| crystal | system | theory | remark | result |
|---|---|---|---|---|
| hexagonal gallium(III) nitride | O substituting for N neighboring a F interstitial defect, in the q = 0 charge state | r2SCAN | such values missed their lab check, which had only other elements | initial-state Ga 2p binding-energy shift from the perfect crystal (mean over 2 atoms 1.9 Å from the defect's centre) 0.25 eV; initial-state Ga 2p binding-energy shift from the perfect crystal (one atom 2.1 Å from the defect's centre) 0.43 eV; initial-state Ga 2p binding-energy shift from the perfect crystal (one atom 2.9 Å from the defect's centre) 0.05 eV; initial-state Ga 2p binding-energy shift from the perfect crystal (mean over 2 atoms 3.1 Å from the defect's centre) -0.10 eV; initial-state Ga 2p binding-energy shift from the perfect crystal (one atom 3.2 Å from the defect's centre) -0.01 eV; initial-state Ga 2p binding-energy shift from the perfect crystal (one atom 3.6 Å from the defect's centre) 0.01 eV |
| monoclinic gallium(III) oxide | Ca substituting for Ga, charge state -1, at the Ga site coordinated by 6 O at 1.94–2.07 Å | r2SCAN | such values missed their lab check, which had only other elements | initial-state Ga 2p binding-energy shift from the perfect crystal (mean over 2 atoms 3.1 Å from the defect's centre) -0.50 eV; initial-state Ga 2p binding-energy shift from the perfect crystal (mean over 2 atoms 3.2 Å from the defect's centre) -0.43 eV; initial-state Ga 2p binding-energy shift from the perfect crystal (mean over 2 atoms 3.3 Å from the defect's centre, the lower in value of 2 sorts there) -0.41 eV; initial-state Ga 2p binding-energy shift from the perfect crystal (one atom 3.3 Å from the defect's centre, the higher in value of 2 sorts there) -0.35 eV; initial-state Ga 2p binding-energy shift from the perfect crystal (one atom 3.4 Å from the defect's centre) -0.49 eV |